Calculated properties

## tetragonal BaCaO2 [P4/nmm]
r2SCAN meta-GGA results
density: 4.651 g/cm³
mean distance to the nearest neighbour: 2.310 Å
lattice constant a: 4.259 Å
lattice constant c: 8.243 Å
mean distance from the Ca site to its 5 nearest neighbours: 2.263 Å